Crystal & Space group & System & Theory & Substitution energy [eV] \\
\hline
Ag$_3$Cu$_5$ & P4mm, no. 99 & substitutional palladium on the silver site (site 2 of 3), 1 in 12 & DFT (r2SCAN) & -0.64 \\